DFT results

rev-vdW-DF2//r2SCAN+rVV10 run on α-cristobalite SiO2(101) with a single-silanol density of 4.9 nm⁻², reaction OH* + AcOH → OAc* + H2O (surface group's replacement), simulation cell of area 1.63 nm² (remark: not checked against measurements) finished: E_a (from the adsorbed state) = 1.24 eV, E(TS) − E(separated reactants) = 0.33 eV, backward activation energy from the adsorbed product complex = 0.73 eV
PBE0-D3(BJ) on r2SCAN+rVV10 geometries run on amorphous InGaZnO4, reaction Zn-O + H2 → Zn-H + H-O of one molecule with one Zn-O bond, at one 1.99 Å bond picked for a low product, with the attacked Zn bonded to 4 O, and the leaving O to 1 Ga, 1 Zn and 1 In at angles of 100° and 116° to the bond (remark: barely checked against measurements; a learned potential made the glass; other bonds change too; probably about 0.2 eV too low, to judge by coupled cluster on molecules; the search is unsure in glasses with a metal; reducing the cations instead may be far more favourable) finished: barrier height from the molecule's lowest-energy configuration adjacent to the bond = 0.45 eV
r2SCAN+rVV10 run on H-covered Si(110) with one adatom bound to each topmost Si, etch step (*Si)(*SiH)Si(OH)2 + HF(g) → (*Si)SiF(OH)2 + *SiH2 (HF breaking the Si-Si chain bond; once the site has reacted with 1 H2O), in-plane cell area of 1.25 nm² (remark: this method missed its lab check on barriers) finished: energy barrier from the adsorbed reactants to the transition state = 1.60 eV, ΔE‡ measured from the separated reactants = 1.03 eV, activation energy of the reverse reaction = 1.67 eV
rev-vdW-DF2//r2SCAN+rVV10 run on clean (111) surface of Au, reaction WCl5 → WCl4* + Cl* (dissociative adsorption), surface supercell of 1.16 nm² (remark: r2SCAN+rVV10 missed its lab check on barriers) finished: activation barrier from the adsorbed state = 0.59 eV, apparent barrier referenced to separated reactants = -0.21 eV, reverse reaction barrier = 0.31 eV, overall energy barrier (largest rise from any state to a later one) = 0.59 eV
r2SCAN+rVV10 run on GaN(0001) with three F for every four top Ga atoms, ligand transfer F* + TiCl4 → Cl* + TiFCl3, which hands Cl to a top Ga atom (originally bonded to 3 N and 3 F), cell area 1.40 nm² (remark: this method missed its lab check on barriers; a higher saddle may lie on the way; a lower path may exist; other bonds change too; the polar slab has an unscreened field; the saddle may be that of another motion) finished: intrinsic activation energy (relative to the adsorbed reactant) = 0.61 eV, energy of the TS referenced to the separated reactants = -1.98 eV, backward barrier from the adsorbed product state = 0.08 eV
rev-vdW-DF2//r2SCAN+rVV10 run on amorphous Al2O3 surface with an OH density of 7.2 nm⁻², reaction O-H* + ZnEt2 → O-ZnEt* + C2H6 (first ligand exchange), surface supercell of 1.11 nm² (remark: r2SCAN+rVV10 missed its lab check on barriers; one patch of a glass that a learned potential made) finished: activation barrier from the adsorbed state = 0.36 eV, apparent barrier referenced to separated reactants = -0.47 eV, backward barrier from the adsorbed products = 1.57 eV, overall reaction barrier, maximum energy rise from any state to a subsequent state, including product desorption = 0.36 eV
r2SCAN+rVV10 run on clean In0.5Ga0.5As(110) surface, reaction AsH3(g) → AsH2* + H* (dissociative adsorption; AsH2 goes to the Ga atom and H to the As atom) at two bonded surface atoms (bare Ga and bare As), surface supercell of 1.46 nm² (remark: this method missed its lab check on barriers; one random arrangement of the alloy) finished: activation barrier from the adsorbed state = 1.14 eV, apparent barrier referenced to separated reactants = 0.53 eV, reverse reaction barrier = 0.76 eV
r2SCAN+rVV10 run on InN(000-1)-(2×2)-In_ad, clean surface, reaction Al(CH3)3(g) → Al(CH3)2* + CH3* (dissociative adsorption; Al(CH3)2 goes to the N rest atom and CH3 to the In adatom) at an adatom and the nearest rest atom (bare In and bare N), surface supercell of 1.30 nm² (remark: this method missed its lab check on barriers) finished: activation barrier from the adsorbed state = 0.02 eV, apparent barrier referenced to separated reactants = -3.01 eV, reverse reaction barrier = 0.66 eV
rev-vdW-DF2//r2SCAN+rVV10 run on Si2N2O (amorphous, surface groups per nm²: 1.7 NH2, 3.4 OH, 3.4 NH), etch step (*N)(*O)2Si(NH2) + HF(g) + HF(g) → (*O)2SiF(NH2) + *NH + HF(g) (HF breaking the Si-N back bond, with a second HF as the proton's relay), Si site with initial bond lengths Si-O 1.63, 1.64 Å and Si-N 1.71, 1.72 Å, breaking the 1.72 Å bond, 1.18 nm² cell (remark: r2SCAN+rVV10 missed its lab check on barriers; a higher saddle may lie on the way; its edge-sharing tetrahedra may be unusually reactive; one patch of a glass that a learned potential made; one site of one small amorphous model; the saddle covers only part of the step; the surface is metastable, as it has a lower form) finished: energy barrier from the adsorbed reactants to the transition state = 1.10 eV, ΔE‡ measured from the separated reactants = -0.62 eV, reverse energy barrier ΔE‡ relative to an intermediate = 0.65 eV, effective barrier (largest energy rise from an earlier to a later state along the pathway, including desorption) = 1.28 eV
HSE06-D3(BJ)//r2SCAN+rVV10 with a ωB97M-V cluster correction run on otherwise hydrogen-terminated 4H-SiC(11-20) surface, reaction SiH2(g) + CH3* → CH2(SiH3)* (insertion in a surface bond) at a surface Si atom, with H bound to one C next to the site, in a cell of 1.07 nm² (remark: not checked against measurements) finished: E_a (from the adsorbed state) = 1.00 eV, E(TS) − E(separated reactants) = 0.59 eV, reverse barrier height = 3.18 eV
r2SCAN+rVV10 run on H-covered Ge(111) with one adatom bound to each topmost Ge, etch step (*Ge)GeH2F + HCl(g) → *GeH + GeH2ClF(g) (HCl breaking the last Ge-Ge back bond), in-plane cell area of 1.25 nm² (remark: this method missed its lab check on barriers) finished: energy barrier from the adsorbed reactants to the transition state = 1.36 eV, ΔE‡ measured from the separated reactants = 1.05 eV, backward barrier from the surface-bound products = 1.40 eV
rev-vdW-DF2//r2SCAN+rVV10 run on clean GaP(110), etch step *GaF + HF(g) → *GaF-F + H (on 1 P) (HF splitting its H-F bond; once the site has reacted with 1 HF), cell area 1.25 nm² (remark: not checked against measurements) finished: intrinsic activation energy (relative to the adsorbed reactant) = 1.32 eV, energy of the TS referenced to the separated reactants = 0.39 eV
rev-vdW-DF2//r2SCAN+rVV10 run on Ta(110) with 3.3 Cl/nm² on the terrace, etch step *TaOCl2 + *Cl → TaOCl3(g) (the Ta is an adatom, and takes Cl from the terrace), cell area 1.23 nm² (remark: not checked against measurements) finished: ΔE‡ = 0.81 eV, E_a,reverse relative to an intermediate = 0.21 eV, overall activation energy with desorption included, taken as the largest climb from any state to a later one = 4.39 eV
r2SCAN+rVV10 run on β-ZrF4(-111), ligand transfer F* + Zn(C2H5)2 → C2H5* + ZnF(C2H5), which hands C2H5 to a top Zr atom (originally bonded to 6 F), 1.80 nm² cell (remark: this method missed its lab check on barriers; a lower path may exist) finished: intrinsic activation energy (relative to the adsorbed reactant) = 0.34 eV, energy of the TS referenced to the separated reactants = -0.30 eV, backward barrier from the adsorbed product state = 0.12 eV
rev-vdW-DF2 on r2SCAN+rVV10 geometries run on a-MgSiO3, reaction Si-O + H2 → Si-H + H-O of one molecule with one Si-O bond, at one 1.56 Å bond between the attacked Si (bonded to 4 O) and the leaving O (bonded to 1 Si and 1 Mg, bond angle 144°), selected for its low transition state (remark: barely checked against measurements; a learned potential made the glass; probably about 0.2 eV too low, to judge by coupled cluster on molecules; the search is unsure in glasses with a metal; includes the molecule's move from another atom, where it may react more easily; the attacked bond doesn't fully break) finished: barrier height from the molecule's lowest-energy configuration adjacent to the bond = 1.71 eV
HSE06-D3(BJ)//r2SCAN+rVV10 run on clean InP(110) surface, reaction PH2C(CH3)3(g) → PHC(CH3)3* + H* (dissociative adsorption; PHC(CH3)3 goes to the In atom and H to the P atom) at two top atoms that face each other across a trough (bare In and bare P), simulation cell of area 1.47 nm² (remark: r2SCAN+rVV10 missed its lab check on barriers) finished: E_a (from the adsorbed state) = 0.69 eV, E(TS) − E(separated reactants) = -0.65 eV, reverse barrier height = 0.13 eV
ωB97M-V//r2SCAN+rVV10 run on otherwise unpassivated AlN(10-10) surface, reaction H2(g) + Cl* → H* + HCl(g) (exchange with a surface group; the molecule's H atom bonds to the surface group's Cl atom, and the rest of the molecule stays on the surface) at a surface Al atom, H* on an N next to the site, 1.23 nm² cell (remark: not checked against measurements; no saddle was found) finished: activation barrier from the adsorbed state = 2.72 eV
r2SCAN+rVV10 run on chlorinated rutile TiO2(110), with 2.6 terminal Cl and 2.6 bridging Cl per nm², etch step *TiCl2 + *O + HF(g) + H2O(g) → *TiCl2-F + *O-H + H2O(g), where F is shared with Ti (HF splitting its H-F bond over TiCl2 and O, with H2O as the proton's relay), at a site where one Ti atom starts bonded to O at 1.83, O at 1.84, O at 1.96, O at 2.01, Cl at 2.47, Cl at 2.50 Å, 1.15 nm² cell (remark: not checked against measurements; a barrierless path may exist; a higher saddle may lie on the way; includes the strain of a crowded layer; sensitive to the slab's thickness; the barrier may be largely the molecule's release from another site; the saddle covers only a later part of the step) finished: intrinsic activation energy (relative to the adsorbed reactant) = 1.05 eV, energy of the TS referenced to the separated reactants = -1.28 eV
ωB97M-V//r2SCAN+rVV10 run on (0001) surface of β-Si3N4 covered by 6.0 NH2 and 6.0 NH per nm², reaction Ni(CO)4 → Ni(CO)3* + CO (neutral ligand's displacement), surface supercell of 1.50 nm² (remark: not checked against measurements) finished: activation barrier from the adsorbed state = 0.91 eV, apparent barrier referenced to separated reactants = 0.49 eV, backward barrier from the adsorbed products = 0.26 eV, overall reaction barrier, maximum energy rise from any state to a subsequent state, including product desorption = 0.91 eV
HSE06-D3(BJ)//r2SCAN+rVV10 run on bare hexagonal La2O3(0001), etch step *OH + *OH → *O + H2O(g) (H2O forming from OH and a neighbouring OH; once the site has reacted with 2 HCl), 1.20 nm² cell (remark: not checked against measurements; other bonds change too; the initial surface may have a lower form) finished: kinetic barrier = 0.96 eV, backward barrier from the surface-bound products = 0.28 eV, effective barrier (largest energy rise from an earlier to a later state along the pathway, including desorption) = 1.41 eV
r2SCAN+rVV10 run on clean (111) surface of Rh, reaction MoCl4* → MoCl3* + Cl* (further dissociation; following MoCl5 → MoCl4* + Cl*; the grafted Mo is bonded to three Rh of the surface), surface supercell of 0.99 nm² (remark: not checked against measurements; r2SCAN+rVV10's magnetism here may be an artefact) finished: forward reaction barrier, E_a,fwd = 0.30 eV, reverse reaction barrier = 0.04 eV
ωB97M-V//r2SCAN+rVV10 run on ZnF2(110) surface, ligand transfer F* + B(CH3)3 → CH3* + BF(CH3)2, which hands CH3 to a top Zn atom (originally bonded to 5 F), cell area 1.65 nm² (remark: r2SCAN+rVV10 missed its lab check on barriers) finished: intrinsic activation energy (relative to the adsorbed reactant) = 1.10 eV, energy of the TS referenced to the separated reactants = 0.30 eV, backward barrier from the adsorbed product state = 0.47 eV, overall activation energy with desorption included, taken as the largest climb from any state to a later one = 1.44 eV
r2SCAN+rVV10 run on diamond(100)-2×1 with two H per surface dimer, one on each atom, etch step H(g) → H (on its neighbour C), with the surface's C-C parted (the first reaction of H• near the C-C back bond of (*C)2(*CH)CH), cell area 1.01 nm² (remark: this method missed its lab check on barriers; another bond may react more easily; semilocal DFT tends to lower or remove radicals' barriers) finished: intrinsic activation energy (relative to the adsorbed reactant) = 1.48 eV, energy of the TS referenced to the separated reactants = 1.38 eV, E_a,rev = 0.86 eV, overall barrier (largest rise from any state to a later one) = 1.48 eV
rev-vdW-DF2//r2SCAN+rVV10 run on hydroxylated monoclinic HfO2(001) surface bearing 7.6 bridging OH per nm², reaction O-H* + SiH2(NEt2)2 → O-SiH2(NEt2)* + HNEt2 (first ligand exchange), simulation cell of area 1.06 nm² (remark: r2SCAN+rVV10 missed its lab check on barriers; crowded by its periodic images) finished: forward activation energy E_a (from the initial state) = 0.07 eV, E(TS) − E(separated reactants) = -0.96 eV, reverse barrier (from the adsorbed state) = 0.36 eV
r2SCAN on r2SCAN+rVV10 geometries run on amorphous Si36O75H6 cell representing SiO2 with one OH per six silicon atoms, reaction Si-OH + HBr → Si-Br + H2O of one molecule with one Si-OH bond, on average for 3 bonds taken as representative (remark: barely checked against measurements; the glass is a bond-switching model; probably about 0.2 eV too low, to judge by coupled cluster on molecules; a higher saddle may lie on the way; at some sites a higher saddle may lie on the way) finished: barrier height from the molecule's lowest-energy configuration adjacent to the bond = 1.00 eV
rev-vdW-DF2//r2SCAN+rVV10 run on pristine monoclinic WO3(001), etch step ClF3(g) → ClF (on 1 O) + 2 F (each on 1 W) (ClF3 breaking its Cl-F bond), cell area 1.08 nm² (remark: not checked against measurements; the saddle covers only part of the step; the saddle may be that of another motion) finished: intrinsic activation energy (relative to the adsorbed reactant) = 0.58 eV, energy of the TS referenced to the separated reactants = -0.34 eV, E_a,rev = 1.16 eV
PBE0-D3(BJ) on r2SCAN+rVV10 geometries run on amorphous hydrogenated silicon with 10 at.% hydrogen content (simulated as H12Si108), reaction Si-H + HCl → Si-Cl + H2 of one molecule with one Si-H bond, one selected 1.49 Å bond with a low TS, the attacked Si bonded to H at 1.49 Å and to Si at 2.40, 2.44 and 2.47 Å, the leaving H bonded to 1 Si (remark: barely checked against measurements; a learned potential made the glass; other bonds change too; probably about 0.2 eV too low, to judge by coupled cluster on molecules; the highest of 2 saddles; a higher saddle may lie on the way) finished: barrier height from the molecule's lowest-energy configuration adjacent to the bond = 1.03 eV
r2SCAN+rVV10 run on clean (111) surface of Pd, reaction N2H4 → NHNH2* + H* (dissociative adsorption), surface supercell of 1.05 nm² (remark: this method missed its lab check on barriers; r2SCAN+rVV10's magnetism here may be an artefact) finished: activation barrier from the adsorbed state = 1.05 eV, apparent barrier referenced to separated reactants = -0.27 eV, reverse reaction barrier = 1.04 eV
rev-vdW-DF2 on r2SCAN+rVV10 geometries run on a-Zn2SiO4, reaction Si-O + H2 → Si-H + H-O of one molecule with one Si-O bond, at the bond with the lowest TS energy found (remark: barely checked against measurements; a learned potential made the glass; probably about 0.2 eV too low, to judge by coupled cluster on molecules; the search is unsure in glasses with a metal; reducing the cations instead may be far more favourable; a higher saddle may lie on the way; includes the molecule's move from another atom, where it may react more easily) finished: barrier height from the molecule's lowest-energy configuration adjacent to the bond = 0.95 eV
RPBE//r2SCAN+rVV10 run on LiF(100), ligand transfer F* + GaCl3 → Cl* + GaFCl2, which hands Cl to a top Li atom (originally bonded to 5 F), 1.18 nm² cell (remark: r2SCAN+rVV10 missed its lab check on barriers; no saddle was found; the product has a lower form) finished: intrinsic activation energy (relative to the adsorbed reactant) = 2.21 eV
rev-vdW-DF2//r2SCAN+rVV10 run on unpassivated Si0.5Ge0.5(100), p(2×2) buckled-dimer reconstruction, etch step SF6(g) → 2 F (each on 1 Si) + SF4 (on 1 Ge), where the SF4 is held only through its F, with no bond from its S to the surface (SF6 breaking its S-F bond), in-plane cell area of 1.22 nm² (remark: not checked against measurements; one random arrangement of the alloy) finished: energy barrier from the adsorbed reactants to the transition state = 0.22 eV, ΔE‡ measured from the separated reactants = -0.02 eV, activation energy of the reverse reaction = 4.73 eV, overall energy barrier (largest rise from any state to a later one) = 0.22 eV
rev-vdW-DF2 on r2SCAN+rVV10 geometries run on silicon-rich amorphous SiN:H network in which H makes up 13% of the atoms (Si52N56H16 cell), reaction Si-N + HBr → Si-Br + H-N of one molecule with one Si-N bond, at the bond with the lowest TS energy found (remark: barely checked against measurements; the glass is a bond-switching model; probably about 0.2 eV too low, to judge by coupled cluster on molecules; the molecule may have easier ways to react; the attacked bond doesn't fully break) finished: barrier height from the molecule's lowest-energy configuration adjacent to the bond = 0.05 eV